Calculated properties

Q: What does r2SCAN with HSE06 band edges give for manganese on the zirconium site in lead zirconate [Pbam, #55] (under the most favourable growth conditions for the dopant, Δμ_Mn = -4.33 eV and Δμ_Zr = -9.04 eV relative to the elemental phases) (remark: not checked against measurements)?
A: The defect formation energy at the valence band maximum (q = +2) is 0.69 eV, the defect formation energy at the valence band maximum (q = +1) is 0.60 eV, the defect formation energy at the valence band maximum (q = 0) is 0.79 eV, the defect formation energy at the valence band maximum (q = -1) is 2.61 eV, the defect formation energy at the valence band maximum (q = -2) is 4.93 eV and the defect formation energy at the valence band maximum (q = -3) is 9.00 eV.

Task: estimate the r2SCAN+rVV10 with HSE06 band edges result for niobium on the magnesium site in MgZnSe₂ [P4̄m2, #115] (ordered alloy, under the most favorable growth conditions for the defect, Δμ_Nb = -0.41 eV and Δμ_Mg = -1.45 eV relative to the elemental phases) (remark: an unsure finite-size correction; not checked against measurements).
Answer: defect formation energy at the valence band maximum (q = +3) -1.07 eV

Q: What does r2SCAN with HSE06 band edges + a polaron self-interaction correction give for cadmium on the aluminum site in YAG (YAG) (Wyckoff site 16a, coordination number 6 with O ligands, mean distance 1.92 Å, optimal growth conditions for this dopant, elemental-referenced chemical potentials -1.42 eV (Cd) and -6.85 eV (Al)) (remark: not converged with the cell's size; not checked against measurements)?
A: The defect formation energy at the valence band maximum (q = 0) is 2.41 eV.

Task: estimate the r2SCAN with HSE06 band edges result for rhenium on the boron site in cubic boron phosphide (under the most favourable growth conditions for the dopant, Δμ_Re = -0.38 eV and Δμ_B = -0.49 eV relative to the elemental phases) (remark: the defect may not keep this charge in a larger cell; not checked against measurements).
Answer: defect formation energy at the valence band maximum (q = +2) 4.39 eV

Task: estimate the r2SCAN+rVV10 with HSE06 band edges result for bismuth on the arsenic site in In₃AlAs₄ [P4̄3m, #215] (ordered alloy, under the most favorable growth conditions for the defect, Δμ_Bi = 0 eV and Δμ_As = -0.64 eV relative to the elemental phases) (remark: not checked against measurements).
Answer: defect formation energy at the valence band maximum (q = 0) 0.50 eV and formation energy (EF = Eg/2) 0.50 eV

Q: What does r2SCAN with HSE06 band edges give for barium on the zinc site in MgZn₃Se₄ [P4̄3m, #215] (ordered alloy, under the most favorable growth conditions for the defect, Δμ_Ba = -4.69 eV and Δμ_Zn = -1.62 eV relative to the elemental phases) (remark: not converged with the cell's size; not checked against measurements)?
A: The defect formation energy at the valence band maximum (q = +1) is 1.72 eV, the defect formation energy at the valence band maximum (q = 0) is 1.97 eV and the formation energy (EF = Eg/2) is 1.97 eV.

Q: What does r2SCAN+rVV10 with HSE06 band edges give for the cobalt interstitial in α-arsenic telluride [C2/m, #12] (dopant-favourable growth limit, μ_Co − μ_Co(elemental) = -1.19 eV) (remark: a lower state may be missing; not checked against measurements)?
A: The defect formation energy at the valence band maximum (q = +3) is 1.38 eV, the defect formation energy at the valence band maximum (q = +2) is 1.49 eV, the defect formation energy at the valence band maximum (q = 0) is 1.95 eV and the defect formation energy at the valence band maximum (q = -1) is 2.55 eV.

Q: What does r2SCAN with HSE06 band edges give for interstitial Ar in alpha-Ga2O3 [R-3c] (in the growth that favours it most, with chemical potentials relative to the elements of 0 eV for Ar) (remark: a lower state may be missing; an unsure finite-size correction; not checked against measurements)?
A: The defect formation energy at the valence band maximum (q = +3) is 3.53 eV.

Q: What does HSE06 give for silver on the hafnium site in hafnium silicate [I4₁/amd, #141] (each chemical potential set to the energy per atom of the pure element) (remark: a hybrid suits this metal reservoir poorly; not checked against measurements)?
A: The defect formation energy at the valence band maximum (q = -3) is 22.68 eV.

Q: What does r2SCAN with HSE06 band edges give for the tungsten interstitial in bixbyite scandium oxide (dopant-favourable growth limit, μ_W − μ_W(elemental) = 0 eV) (remark: a lower state may be missing; an unsure finite-size correction; not checked against measurements)?
A: The defect formation energy at the valence band maximum (q = +6) is -9.26 eV, the defect formation energy at the valence band maximum (q = +5) is -7.79 eV, the defect formation energy at the valence band maximum (q = +4) is -5.95 eV and the defect formation energy at the valence band maximum (q = +3) is -3.63 eV.

Q: What does r2SCAN with HSE06 band edges give for W on In's site in InAl3As4 [P-43m] (an ordered alloy, in the growth that favours it most, with chemical potentials relative to the elements of 0 eV for W and -0.62 eV for In) (remark: not checked against measurements)?
A: The defect formation energy at the valence band maximum (q = +3) is 2.19 eV, the defect formation energy at the valence band maximum (q = +2) is 1.82 eV, the defect formation energy at the valence band maximum (q = +1) is 1.74 eV, the defect formation energy at the valence band maximum (q = 0) is 3.12 eV, the defect formation energy at the valence band maximum (q = -1) is 5.08 eV and the defect formation energy at the valence band maximum (q = -2) is 7.50 eV.

Q: What does r2SCAN with HSE06 band edges give for phosphorus on the oxygen site in HZO [P1̄, #2] (ordered alloy, host site 2i (neighbors: 1 × Hf, 2 × Zr, 1 × O, ⟨d⟩ = 2.20 Å), growth limit of lowest defect formation energy, μ − μ(element) = 0 eV for P and -3.99 eV for O) (remark: not checked against measurements)?
A: The defect formation energy at the valence band maximum (q = -3) is 18.32 eV.

Q: What does r2SCAN with HSE06 band edges give for cerium on the titanium site in rhombohedral barium titanate (under the most favourable growth conditions for the dopant, Δμ_Ce = -4.41 eV and Δμ_Ti = -4.32 eV relative to the elemental phases) (remark: not checked against measurements)?
A: The defect formation energy at the valence band maximum (q = 0) is 0.60 eV and the formation energy (EF = Eg/2) is 0.60 eV.

Task: estimate the r2SCAN with HSE06 band edges result for the gold interstitial in C-type dysprosium oxide (dopant-favourable growth limit, μ_Au − μ_Au(elemental) = 0 eV) (remark: a lower state may be missing; the guest's 4f shell is frozen; not checked against measurements).
Answer: defect formation energy at the valence band maximum (q = +2) 0.22 eV, defect formation energy at the valence band maximum (q = +1) 1.40 eV, defect formation energy at the valence band maximum (q = 0) 5.45 eV, defect formation energy at the valence band maximum (q = -1) 7.89 eV and formation energy (EF = Eg/2) 4.12 eV

Q: What does r2SCAN+rVV10 with HSE06 band edges give for interstitial Fe in γ-InSe [R3m] (in the growth that favours it most, with chemical potentials relative to the elements of 0 eV for Fe) (remark: a lower state may be missing; the defect may not keep this charge in a larger cell; an unsure finite-size correction; not checked against measurements)?
A: The defect formation energy at the valence band maximum (q = +3) is 1.80 eV.

Task: estimate the r2SCAN+rVV10 with HSE06 band edges + a hydrogenic model with r2SCAN's band mass result for Cd on Al's site in GaAlSb2 [P-4m2] (an ordered alloy, in the growth that favours it most, with chemical potentials relative to the elements of 0 eV for Cd and -0.32 eV for Al) (remark: not checked against measurements).
Answer: defect formation energy at the valence band maximum (q = 0) 0.86 eV

Task: estimate the r2SCAN with HSE06 band edges result for Ca on Al's site in MgAl2O4 spinel [Fd-3m] (in the growth that favours it most, with chemical potentials relative to the elements of -5.35 eV for Ca and -6.77 eV for Al) (remark: not converged with the cell's size; not checked against measurements).
Answer: defect formation energy at the valence band maximum (q = -1) 4.78 eV and formation energy (EF = Eg/2) 1.19 eV

Task: estimate the HSE06 result for rhodium on the silicon site in zircon (ZrSiO₄) (each chemical potential set to the energy per atom of the pure element) (remark: an unsure finite-size correction; a hybrid suits this metal reservoir poorly; not checked against measurements).
Answer: defect formation energy at the valence band maximum (q = -5) 33.79 eV

Task: estimate the r2SCAN with HSE06 band edges result for interstitial Pt in zinc-blende ZnSe [F-43m] (in the growth that favours it most, with chemical potentials relative to the elements of -0.18 eV for Pt) (remark: a lower state may be missing; not checked against measurements).
Answer: defect formation energy at the valence band maximum (q = +2) 1.52 eV, defect formation energy at the valence band maximum (q = +1) 1.75 eV, defect formation energy at the valence band maximum (q = 0) 2.37 eV and formation energy (EF = Eg/2) 2.37 eV

Q: What does HSE06 give for lithium on the aluminum site in wurtzite aluminum nitride [P6₃mc, #186] (each chemical potential set to the energy per atom of the pure element) (remark: not checked against measurements)?
A: The defect formation energy at the valence band maximum (q = +1) is 6.15 eV.

Q: What does r2SCAN with HSE06 band edges give for gadolinium on the zirconium site in t-zirconia (under the most favourable growth conditions for the dopant, Δμ_Gd = -7.97 eV and Δμ_Zr = -8.96 eV relative to the elemental phases) (remark: the guest's 4f shell is frozen; not checked against measurements)?
A: The defect formation energy at the valence band maximum (q = +1) is 0.13 eV.

Task: estimate the r2SCAN with HSE06 band edges result for molybdenum on the aluminum site in Al₈SbAs₇ [F4̄3m, #216] (ordered-alloy host, Wyckoff position 16e, coordinated by 3 As and 1 Sb (mean bond length 2.49 Å), growth limit most favourable to the defect, Δμ(Mo) = -0.16 eV, Δμ(Al) = -0.54 eV vs. the elemental phases) (remark: the defect may not keep this charge in a larger cell; not checked against measurements).
Answer: defect formation energy at the valence band maximum (q = +2) 2.07 eV

Q: What does HSE06 give for Rh on La's site in hexagonal La2O3 [P-3m1] (with the pure elements as reservoirs) (remark: a hybrid suits this metal reservoir poorly; not checked against measurements)?
A: The defect formation energy at the valence band maximum (q = +4) is 3.65 eV.

Q: What does r2SCAN with HSE06 band edges give for interstitial Cl in rhombohedral LaAlO3 [R-3c] (in the growth that favours it most, with chemical potentials relative to the elements of -1.27 eV for Cl) (remark: a lower state may be missing; the guest may have taken a host atom's site; not checked against measurements)?
A: The defect formation energy at the valence band maximum (q = +1) is 5.08 eV and the formation energy (EF = Eg/2) is 7.74 eV.

Q: What does r2SCAN+rVV10 with HSE06 band edges give for the chlorine interstitial in Mg₃CdTe₄ [P4̄3m, #215] (atomically ordered alloy, growth limit most favourable to defect formation, chlorine chemical potential of -2.36 eV measured from the element) (remark: a lower state may be missing; not checked against measurements)?
A: The defect formation energy at the valence band maximum (q = -1) is 2.85 eV and the formation energy (EF = Eg/2) is 1.48 eV.

Q: What does r2SCAN+rVV10 with HSE06 band edges give for interstitial W in Al4Sb3As [P-43m] (an ordered alloy, in the growth that favours it most, with chemical potentials relative to the elements of 0 eV for W) (remark: a lower state may be missing; the defect may not keep this charge in a larger cell; not checked against measurements)?
A: The defect formation energy at the valence band maximum (q = -1) is 5.65 eV.

Q: What does r2SCAN+rVV10 with HSE06 band edges give for bismuth on the phosphorus site in In₄AsP₃ [P4̄3m, #215] (ordered alloy, under the most favorable growth conditions for the defect, Δμ_Bi = 0 eV and Δμ_P = -0.62 eV relative to the elemental phases) (remark: not converged with the cell's size; not checked against measurements)?
A: The defect formation energy at the valence band maximum (q = +1) is 0.64 eV.

Task: estimate the r2SCAN with HSE06 band edges result for cobalt on the zirconium site in PZT 50/50 [R3m, #160] (under the most favourable growth conditions for the dopant, Δμ_Co = -1.77 eV and Δμ_Zr = -9.04 eV relative to the elemental phases) (remark: not checked against measurements).
Answer: defect formation energy at the valence band maximum (q = +4) -0.41 eV, defect formation energy at the valence band maximum (q = +2) 0.24 eV, defect formation energy at the valence band maximum (q = +1) 0.52 eV, defect formation energy at the valence band maximum (q = 0) 1.06 eV, defect formation energy at the valence band maximum (q = -1) 2.01 eV and defect formation energy at the valence band maximum (q = -2) 3.75 eV

Q: What does r2SCAN with HSE06 band edges give for F on O's site in Zn2SnO4 [P4122] (on the 8d site with 3 Zn + 1 Sn neighbours at a mean 2.04 Å, in the growth that favours it most, with chemical potentials relative to the elements of -3.66 eV for F and -2.81 eV for O) (remark: not checked against measurements)?
A: The defect formation energy at the valence band maximum (q = +1) is -2.59 eV and the formation energy (EF = Eg/2) is -0.95 eV.

Q: What does r2SCAN with HSE06 band edges give for Ca on Hf's site in HfO2 [P42/nmc] (in the growth that favours it most, with chemical potentials relative to the elements of -5.88 eV for Ca and -9.07 eV for Hf) (remark: not checked against measurements)?
A: The defect formation energy at the valence band maximum (q = 0) is 2.77 eV.

Q: What does r2SCAN with HSE06 band edges give for palladium on the tantalum site in B-tantalum pentoxide (under the most favourable growth conditions for the dopant, Δμ_Pd = -0.08 eV and Δμ_Ta = -8.07 eV relative to the elemental phases) (remark: not converged with the cell's size; not checked against measurements)?
A: The defect formation energy at the valence band maximum (q = +2) is 1.75 eV.

Q: What does r2SCAN with HSE06 band edges give for yttrium on the indium site in InAl₃P₄ [P4̄3m, #215] (ordered alloy, under the most favorable growth conditions for the defect, Δμ_Y = -3 eV and Δμ_In = 0 eV relative to the elemental phases) (remark: the defect may not keep this charge in a larger cell; not checked against measurements)?
A: The defect formation energy at the valence band maximum (q = +1) is 2.49 eV and the defect formation energy at the valence band maximum (q = -1) is 4.92 eV.